Computed values

At the DFT (r2SCAN) level, ordered Mg0.5Zn0.5Br2 (I41cd, no. 110) (temperature: 300) shows a κL along c at 300 K (r2SCAN-BTE) of 0.32 W m-1 K-1.